We ran PBE on Rh₆TaW (P4/mmm, #123) and found that its V/N is 15 Å^3/atom.

When CaCu5-type Co₅La (under biaxial strain of +2% in the (0001) plane, other dimensions fixed) is calculated with PBE (remark: doubtful), the strain-induced change in total energy is 9.023 meV atom⁻¹.